DFT results

intermetallic WMo2 (space group Fmmm) (under uniaxial strain of +3% in the [001] direction) was studied in DFT-PBEsol, where its atomic volume equals 16 Å3/atom. ScGaAlN3 (space group I4mm) was studied in DFT-PBEsol (remark: doubtful), where its conduction-band effective mass equals 0.25 mₑ. Within PET-OMat-S (machine-learned potential), intermetallic RuTl2 (space group I41/amd) is found to have a formation energy from the elements of 0.5 eV/atom. Experiment gives Si (Fd-3m) a shear modulus of 64.1 GPa, a Young's modulus of 169 GPa (diamond, 298 K, in the (111) plane), a C11 of 166 GPa (diamond, single crystal, pure), a C12 of 63.9 GPa (cubic, single crystal, 298 K), a C44 of 80.36 GPa and a Poisson's ratio of 0.23 (polycrystal). Within modified Tersoff (force field), silicon (Si) is found to have a Voigt–Reuss–Hill shear modulus of 65.03 GPa, an E_VRH of 160.1 GPa, a C11 of 166.3 GPa, a C12 of 65.36 GPa, a C44 of 77.05 GPa and a Poisson's ratio (Voigt–Reuss–Hill average) of 0.231. K4CrPtF12 (potassium chromium platinum fluoride) (space group R-3m) was studied in DFT-PBEsol (remark: doubtful), where its density of states within about 0.4 eV of the Fermi energy equals 0.231 states/eV per atom and its spin polarization near the Fermi level equals 90.98 %. intermetallic TiRu3Al6 (space group Amm2) (ε_biax = +1% in the (010) plane) was studied in PET-MAD-S 1.6 (machine-learned potential), where its strain energy per atom equals 2.760 meV/atom and its average in-plane stress (tensile positive) equals 3.050 GPa. MnFeP2S6 (space group C2) (under uniaxial strain of +2.25% in the [010] direction) was studied in rev-vdW-DF2, where its atomic volume equals 19 Å3/atom. Within DFT-PBEsol, ZrSi3O8 (space group P-4m2) (ε_biax = +3% in the (001) plane) is found to have a calculated energy gap of 4.8 eV.